Calculated properties

We ran rev-vdW-DF2//r2SCAN+rVV10 on the reaction Si-H* + MoO2Cl2 → Si-(MoO2Cl2·H)* on Si(100)-(2×1) with two H per dimer, one on each dimer atom (slab cell with a surface area of 1.18 nm²) (remark: not checked against measurements) and found that its reaction energy (from the separated reactants to the adsorbed products) is -0.53 eV.
We ran optB88-vdW//r2SCAN+rVV10 on the reaction N-H* + RuO4 → N-RuO3(OH)* on (0001) surface of β-Si3N4 bearing 6.0 Si-H bonds and 6.0 NH groups per square nanometer (slab cell with a surface area of 1.50 nm²) (remark: r2SCAN+rVV10 missed its lab check on barriers; an electron probably moves on adsorption) and found that its activation barrier (from the adsorbed state) is 1.68 eV.
We ran r²SCAN on Sb on Al's site in alpha-Al2O3 (R-3c) (net spin 1 μB at charge -1 and 0 μB at charge -2) and found that its mass-weighted displacement ΔQ between the charge states (-1/-2) is 2.61 amu^½ Å and its largest displacement of an atom between the charge states (-1/-2) is 0.29 Å.
When thermal atomic layer deposition of CoSi on Co/Si-terminated CoSi(100) using Co(Me-amd)2 followed by SiH3CH3 (doses: 10 Pa for 2 s then 100 Pa for 10 s, with 5 s purges, Me-amd: N,N'-dimethylacetamidinate) is calculated with a mean-field microkinetic model on optB88-vdW//rev-vdW-DF2 (worse than guessing on published processes) (remark: this model missed its lab check; growth from the precursor alone may be false; the precursor already loosens a ligand as it lands; the model has no sink for the precursor's carbon, so any that stays limits growth; unlimited, CVD-like growth from an endless supply of gas, off the film's composition, with solid C favoured; the amount may depend on the film's assumed reach), the net Co growth per cycle (200 °C) is 5100 atoms/nm² and the net Si growth per cycle (200 °C) is 10000 atoms/nm².
When GaAs (space group F-43m) doped with 8.1×10²⁰ cm⁻³ Te occupying 3.7% of the As sublattice (periodic charge-neutral doping, pristine r2SCAN lattice constants, SOC not included) is calculated with r²SCAN (remark: not checked against measurements), the number of free electrons per dopant is 1.
When an In atom (neighbours O at 2.07, 2.12, 2.15 and 2.28 Å; H at 1.89 Å; nearest metal Ga at 3.14 Å; 1.89 Å from the defect) at interstitial H (charge -1; as H on metal; nearest metals In at 1.9 Å, In at 2.0 Å, Ga at 3.2 Å, Ga at 3.3 Å and Ga at 3.4 Å) in amorphous InGaZnO4 is calculated with LAK ΔSCF on r2SCAN geometries (remark: not checked against measurements; a learned potential made the glass; usually not the lowest form at this charge; includes a lasting rearrangement of the glass; without the cell's charged background, about 0.2 eV higher per unit of positive charge), the core-level In 3d binding-energy shift (relative to its element's mean in the defect-free film) is 0.23 eV.
We ran HSE06 on r2SCAN geometries on an O atom (bonded to 4 Zn at 1.94 to 2.02 Å) in a-In-Zn-O (cation ratio In:Zn = 1:2) (pristine structure from quench run 2) (remark: such values missed their lab check; a learned potential made the glass) and found that its quadrupole coupling C_Q of ¹⁷O is 2.87 MHz.
We ran r2SCAN + SOC on CsCl-type LuHg (Pm-3m) (r2SCAN structure) and found that its ballistic conductance per area (across the (001) plane) is 0.508 ×10¹⁵ S/m², its ballistic conductance per area (across the (110) plane) is 0.601 ×10¹⁵ S/m² and its ballistic conductance per area (across the (111) plane) is 0.642 ×10¹⁵ S/m².
We ran harmonic transition-state theory on RPBE//rev-vdW-DF2 on the reaction Rh(cod)(Cp)* → Rh(cyclo[CH2CH2CHCHCH2CHCHCH])(Cp)* + H* on Rh(111) precovered with 3.8 NH per nm² (1.57 nm² cell, cod: 1,5-cyclooctadiene) (remark: any barrier to entering the layer is left out; may be too fast, as any rise to the separated fragments isn't counted) and found that its log10 of the reaction probability per collision from the gas (300 °C, if the layer doesn't block it) is -16.1.
When β-Ga2O3 (C2/m) with Zr on 2.5% of the Ga sites (9.5×10²⁰ cm⁻³) (periodic array of neutral dopants, site beside 6 O, at the undoped r2SCAN lattice, no spin-orbit coupling) is calculated with r²SCAN (remark: not checked against measurements), the Fermi level above the conduction band edge is 1.013 eV.
We ran PBEsol on HSE06 geometries on an oxygen divacancy (V_{O}–V_{O}) in alpha-quartz SiO2 (P3221) (charge -1, spin 1/2, about C2 symmetry, nucleus: O with 2 Si at 1.60 to 1.68 Å, 3.83 Å from the atom with the most spin, mean of 2 alike) and found that its isotropic ¹⁷O hyperfine coupling a is -49.7 MHz, its axial ¹⁷O hyperfine coupling b (A∥ = a + 2b) is -6.67 MHz, its quadrupole coupling eQVzz/h of ¹⁷O is -4.66 MHz and its net spin on the atom (in its Voronoi cell) is 0.050 electrons.
When the surface reaction C2H2(ads) → 2 CH(ads) on the Si-terminated (210) face of TiSi (lattice parameters b < c < a) is calculated with harmonic transition-state theory on rev-vdW-DF2 (remark: this method missed its lab check on barriers), the log10 of the forward rate constant in s⁻¹ (200 °C) is -0.1, the log10 of the forward rate constant in s⁻¹ (300 °C) is 2.3, the log10 of the forward rate constant in s⁻¹ (400 °C) is 4.0, the log10 of the backward rate constant in s⁻¹ (300 °C, per site at unit coverages) is 4.8 and the log10 of the reaction probability per collision from the gas (300 °C) is 0.0.
When the N_O defect in a-In-Ga-O (In/Ga = 1/2) (O site, first-shell Ga at 1.88, 1.94, 2.03 and 2.07 Å in the undefected cell) is calculated with HSE (remark: a learned potential made the glass; not checked against measurements, and a related check on crystals missed; one site in one model), the transition level above valence band (+1/-1) is 2.01 eV.
We ran DD-RSH-CAM on the molybdenum interstitial (Mo_{i}) in α-quartz GeO2 (P3121) and found that its distance from the Mo atom to its nearest neighbour, O (charge -2) is 1.96 Å.
We ran GGA-PBEsol on filled skutterudite Co4SnSb12 (r2SCAN lattice parameters and atomic positions) and found that its mean Fermi velocity is 4.44 ×10⁵ m/s.
We ran r²SCAN on interstitial H atom in the vicinity of the a-Al2O3/a-InGa3Zn2O8 interface (2.4 Å inside a-Al2O3 from interface 2, coordinated by 1 O (q = +1) or 2 Al (q = -1)) (remark: one site in one model; a metastable level in HSE06; the same calculation in HSE06 missed its lab check) and found that its transition level above valence band of amorphous InGa3Zn2O8 (0/-1) is 1.55 eV.
We ran LC-ωPBE-D3(BJ)/SMD//B3LYP-D4 on water-induced Si–O bond scission in aqueous Si(OH)3-OSiH3 (a molecular model of SiO2) (in pure water, 3 extra waters treated explicitly, associative pathway other than the most favorable one found) (remark: this method missed its lab check) and found that its Gibbs energy barrier at 25 °C (largest rise from the reactants or any minimum reached first) is 84.4 kJ/mol.
When the intermediate in the aqueous cleavage of the Si-Si bond of Si(SiH3)F2-SiH3 (a cluster model of silicon) by HF with H3O⁺ (3 further explicit waters, etchant at 1 mol/L, its parts already together, associative path; at this point: adduct) is calculated with ωB97M-V/SMD//B3LYP-D4, the Si-Si Wiberg bond order (bond to the leaving group) is 0.93, the intrinsic atomic orbital charge on the central Si is 1.16 e and the intrinsic atomic orbital charge on the leaving Si is 0.32 e.
When S on O's site in cubic SrTiO3 (Pm-3m) is calculated with r2SCAN with HSE06 band edges (remark: a further charge may be stable), the highest stable charge is 4 e and the lowest stable charge is 0.00 e.
We ran GGA-PBEsol on wurtzite AlN containing 33.3 at.% scandium relative to total cations (single-domain (0001) epitaxial film, +3% biaxial strain, alloy modeled by one Al32Sc16N48 SQS) (remark: not checked against measurements) and found that its piezoelectric constant e31 is -0.83 C/m², its piezoelectric constant e15 is -0.08 C/m² and its piezoelectric constant e31,f of a clamped film is -5.98 C/m².
When hydrogen replacing oxygen (H_{O}) in hexagonal La2O3 (P-3m1) (at the 1a Wyckoff position, nearest neighbours 6 La + 6 O, d_avg = 2.94 Å, Δμi = 0 for all exchanged species, referenced to the pure elements) is calculated with r2SCAN with HSE06 band edges (remark: a lower state may be missing; not checked against measurements), the formation energy with Fermi level in mid gap is 3.68 eV and the most stable charge with Fermi level in mid gap is 1 e.
We ran r2SCAN-D4//PBE0-D3(BJ) on the gas-phase reaction Zn(NEtMe)2 → Zn(NHMe)(NEtMe) + C2H4 (remark: not checked against measurements) and found that its reaction enthalpy at 298 K is 90.2 kJ/mol.
When GaCl3 adsorbed on bare Mo(110) (coverage 0.89 per nm², reacted: split into Ga (on Mo) and 3 × Cl (on Mo), 3 Ga-Cl bonds opened) is calculated with r2SCAN+rVV10, the nonlocal dispersion term of the adsorption energy is -0.67 eV.
We ran CCSD(T)//ωB97X-D3(BJ) on Ru(NH2)2(g) dissociating to Ru(NH2)(g) and NH2(g) (remark: not checked against measurements; a ground state's spin is unsure) and found that its bond dissociation energy at 0 K is 3.23 eV.
When ZrO2 in the polar orthorhombic Pca2_1 structure with La replacing 6.25% of the cations and O vacancies on 1.56% (compensating) and 1.56% (uncompensated) of the O sites (0 GPa, Zr30La2O62 quasirandom supercell, single configuration, single domain, 1-axis on the long axis, 3-axis on the polarization vector as defined from cubic fluorite) is calculated with r2SCAN+rVV10 (remark: not checked against measurements; the gap is narrow, which makes responses unsure), the piezoelectric constant e33 is -1.80 C/m², the piezoelectric constant e31 is -1.59 C/m², the piezoelectric constant e32 is -2.00 C/m², the piezoelectric constant e15 is -0.27 C/m² and the piezoelectric constant e24 is 0.66 C/m².
When the gas-phase dissociative electron attachment e⁻ + MeOH → CH3⁻ + OH (parent molecule: methanol) is calculated with CCSD(T)//ωB97X-D3(BJ) (remark: not checked against measurements), the thermochemical threshold energy at 0 K is 3.81 eV.
We ran r²SCAN on Co1 Si2 (Fm-3m) (fluorite structure, [111] tension at a constant hydrostatic pressure of 8 GPa, other stress components relaxed, stress and strain relative to the hydrostatic state) (remark: the structure may change to another form before the highest stress; past the first instability in r2SCAN) and found that its strain enthalpy (at 25% tensile strain) is 366.2 meV/atom, its strain enthalpy (at 27.5% tensile strain) is 433.1 meV/atom, its strain enthalpy (at 30% tensile strain) is 502.2 meV/atom, its strain enthalpy (at 32.5% tensile strain) is 572.4 meV/atom and its strain enthalpy (at 35% tensile strain) is 641.3 meV/atom.
When the reaction La(OCH3)2* + F* + CH3OH(g) → La(OCH3)3* + HF(g) at a top La atom (originally bonded to 9 F) on (0001)-oriented LaF3 surface (A = 1.33 nm² per surface cell) is calculated with ωB97M-V//r2SCAN+rVV10 (remark: not checked against measurements), the reaction energy of the ligand's uptake is 0.62 eV.
We ran r2SCAN + Boltzmann transport with a constant mean free path on Ba2 Bi3 (Immm) (r²SCAN geometry, a < b < c setting) (remark: not checked against measurements; without dispersion, so weakly bound layers or chains may lie too far apart) and found that its transverse orbital magnetoresistance Δρ/ρ (averaged over three axes, with field times mean free path at 100 T nm) is 2.2 %, its transverse orbital magnetoresistance Δρ/ρ (averaged over three axes, with field times mean free path at 1000 T nm) is 48 %, its longitudinal orbital magnetoresistance Δρ/ρ (averaged over three axes, with field times mean free path at 100 T nm) is 1.4 % and its longitudinal orbital magnetoresistance Δρ/ρ (averaged over three axes, with field times mean free path at 1000 T nm) is 23 %.
We ran ωB97M-V//ωB97X-D3(BJ) on the gas-phase EI fragmentation pathway Pt(CO)3(NH3) + e⁻ → [Pt(CO)2(NH3)]⁺ + CO + 2e⁻ (remark: not checked against measurements; far from the other functionals) and found that its thermochemical threshold energy at 0 K is 7.96 eV.
We ran harmonic transition-state theory on RPBE//rev-vdW-DF2 on SiH3* → SiH2* + H* on the Si-terminated NbSi2(10-12) surface and found that its log10 of the forward rate constant in s⁻¹ (200 °C) is 12.2, its log10 of the forward rate constant in s⁻¹ (300 °C) is 12.3, its log10 of the forward rate constant in s⁻¹ (400 °C) is 12.5 and its log10 of the backward rate constant in s⁻¹ (300 °C, per site at unit coverages) is 8.8.
We ran PBE0-D3(BJ)//ωB97X-D3(BJ) on the gas-phase reaction between SiH4 and atomic H yielding SiH3 and H2 by abstraction and found that its reaction enthalpy at 298 K is -49.0 kJ/mol.